Calculated properties

Crystal & Case & Theory & Remark & Result \\
\hline
pristine (100) surface of TiN & inhibitor layer of 1-hexene (bound by BuCHCH2 → C6H11* + ½ H2), 1.78 nm² cell & r2SCAN+rVV10 & this method missed its lab check on layers' densities and losses; this layer may not form & stepwise reaction energy per added molecule for a coverage increase from 0 to 0.6 molecules/nm² -0.74 eV \\
amorphous HfO2 with 6.7×10¹⁴ OH/cm² & reaction [C5H13O2Si]* + MoCl5 → Cl* + [C5H13O2Si]MoCl4* at a full inhibitor layer of trimethoxy(propyl)silane (bound by Si(nPr)(OMe)3 + H* → SiC5H13O2* + CH4O; 2.5 per nm²), 1.19 nm² cell & r2SCAN+rVV10 & not checked against measurements; an unconfirmed saddle; one patch of a glass that a learned potential made & apparent barrier (transition state vs. separated reactants) 0.42 eV; E_a from the adsorbed state 1.07 eV \\
bare W(110) & reaction MoCl5 → MoCl4* + Cl* at a full inhibitor layer of pinacolborane (bound by HBpin → BC6H12O2* + ½ H2; 2.7 per nm²), less one molecule per cell,, 1.48 nm² cell, gas at 10 Pa & transition-state theory on optB88-vdW//r2SCAN+rVV10 & not checked against measurements; from a constrained structure, not a true saddle; other bonds change too; with estimated vibrations & log10 k_r (reverse reaction, k_r in s⁻¹) at 400 °C 0.6 \\
clean Cu(110) & RuO4 adsorbed, 1.08 nm² cell, gas at 10 Pa & transition-state theory on rev-vdW-DF2//r2SCAN+rVV10 & this method missed its lab check on desorption & log10(equilibrium coverage) of the molecularly adsorbed species at 250 °C, as a fraction of sites and with reactions neglected 0.0 \\
α-cristobalite SiO2(101) surface with 4.9 Si-H groups per nm² & reaction Si-H* + Ru(PhEt)(Et-chd) → Si-Ru(Et-chd)(PhEt·H)* (Ru(PhEt)(Et-chd) = (1-ethyl-1,4-cyclohexadiene)(ethylbenzene)ruthenium), 1.63 nm² cell & HSE06-D3(BJ)//r2SCAN+rVV10 & not checked against measurements; the path runs on past a lower product & annealed-surface reaction energy, separated reactants to adsorbed products 0.33 eV \\
clean Mo(110) & reaction CoCp(CO)2 → Co(C5H5)(CO)* + CO* (CoCp(CO)2 = dicarbonyl(cyclopentadienyl)cobalt), 1.12 nm² cell, gas at 10 Pa & transition-state theory on r2SCAN+rVV10 & this method missed its lab check on sticking probabilities; a structure isn't fully relaxed; the adsorbed molecule has a nearly broken bond & base-10 logarithm of the Arrhenius A factor for reaction from the adsorbed precursor state in s⁻¹ at 250 °C 13.7; lg(k/s⁻¹) for the reaction starting from the adsorbed state, 250 °C 7.1 \\
amorphous Si3N4 with 4.3 F and 4.3 NH per nm² & reaction N-H* + Ru(PhEt)(Et-chd) → N-Ru(PhEt)(Et-chd·H)* (Ru(PhEt)(Et-chd) = (1-ethyl-1,4-cyclohexadiene)(ethylbenzene)ruthenium), 1.16 nm² cell, gas at 10 Pa & transition-state theory on ωB97M-V//r2SCAN+rVV10 & r2SCAN+rVV10 missed its lab check on sticking probabilities; a lower path may exist; crowded by its periodic images; its edge-sharing tetrahedra may be unusually reactive; one patch of a glass that a learned potential made; the saddle may be that of another motion; the slab has a lower form; with estimated vibrations & lg(k/s⁻¹) for the reaction starting from the adsorbed state, 250 °C -6.5 \\
amorphous Al2O3 with 7.2×10¹⁴ OH/cm² & reaction O-[C4H12NSi]* + Mo(NtBu)2(NMe2)2 → O-Mo(NtBu)2(NMe2)* + [C4H12NSi]NMe2 (Mo(NtBu)2(NMe2)2 = bis(tert-butylimido)bis(dimethylamido)molybdenum) at a full inhibitor layer of bis(dimethylamino)dimethylsilane (bound by SiMe2(NMe2)2 + H* → SiC4H12N* + C2H7N; 1.8 per nm²), less one molecule per cell,, 1.11 nm² cell, gas at 10 Pa & transition-state theory on optB88-vdW//r2SCAN+rVV10 & not checked against measurements; an unconfirmed saddle; crowded by its periodic images; one patch of a glass that a learned potential made; other bonds change too; the slab has a lower form; with estimated vibrations & log10 of net reaction events per site per second at 150 °C, disregarding competing reactions -11.2; log10 of net reaction events per site per second at 250 °C, disregarding competing reactions -8.3; log10 of net reaction events per site per second at 350 °C, disregarding competing reactions -7.9 \\
clean Ru(0001) & reaction Ru(acac)3 → Ru(acac)2* + acac* (Ru(acac)3 = tris(acetylacetonato)ruthenium) at a full inhibitor layer of acetic acid (bound by AcOH → C2H3O2* + ½ H2; 7.6 per nm²), 1.57 nm² cell, gas at 10 Pa & transition-state theory on r2SCAN+rVV10 & not checked against measurements; a surface atom is drawn up, over an unknown barrier; from a constrained structure, not a true saddle; with estimated vibrations & base-10 logarithm of the Arrhenius A factor for reaction from the adsorbed precursor state in s⁻¹ at 250 °C 8.6; lg(k/s⁻¹) for the reaction starting from the adsorbed state, 250 °C -46.8 \\
bare Co(0001) & reaction CoCp2 → C10H9Co* + H* (by C-H scission; CoCp2 = bis(cyclopentadienyl)cobalt) at a full inhibitor layer of acetic acid (bound by AcOH → C2H3O2* + ½ H2; 6.8 per nm²), less one molecule per cell,, 1.47 nm² cell, gas at 10 Pa & transition-state theory on r2SCAN+rVV10 & not checked against measurements; its electronic state is in doubt; the inhibitors move aside, over an unknown barrier; with estimated vibrations & activation energy for reaction out of the adsorbed state from the Arrhenius equation at 250 °C 1.12 eV; base-10 logarithm of the Arrhenius A factor for reaction from the adsorbed precursor state in s⁻¹ at 250 °C 11.2; lg(k/s⁻¹) for the reaction starting from the adsorbed state, 250 °C 0.4 \\
Si0.5Ge0.5(100) with OH on each dimer's Si and H on its Ge, on alternate sides of the row & tetrakis(dimethylamido)hafnium adsorbed on a full inhibitor layer of (dimethylamino)trimethylsilane (bound by SiMe3(NMe2) + H* → SiC3H9* + C2H7N; 3.3 per nm²), 1.22 nm² cell & transition-state theory on optB88-vdW//r2SCAN+rVV10 & not checked against measurements; one random arrangement of the alloy; with estimated vibrations & 150 °C rate constant for desorption as the intact molecule, as log10(k/s⁻¹) 10.6; 250 °C rate constant for desorption as the intact molecule, as log10(k/s⁻¹) 12.3 \\
OH-covered wurtzite CoO(0001) (5.7 bridging OH/nm²) as a model for the native oxide on Co & reaction O-H* + Mo(NtBu)2(NMe2)2 → O-Mo(NtBu)2(NMe2)* + HNMe2 (Mo(NtBu)2(NMe2)2 = bis(tert-butylimido)bis(dimethylamido)molybdenum), 1.40 nm² cell & HSE06-D3(BJ)//r2SCAN+rVV10 & r2SCAN+rVV10 missed its lab check on barriers & E_a from the adsorbed state 0.12 eV; apparent barrier (transition state vs. separated reactants) -1.52 eV \\